GaAs (110) (clean surface, in-plane strain −3.0%), neutral P atom on As's site, in-plane supercell area 1.27 nm² by RPBE//r2SCAN+rVV10 (remark: r2SCAN+rVV10 missed its lab check) → E_seg (layer 6 → top layer), negative if favorable 0.28 eV, E(layer 2) − E(layer 6) 0.01 eV, E_seg(6→3), negative = favourable 0.05 eV, fourth-layer segregation energy, referenced to the sixth layer, negative if favourable 0.00 eV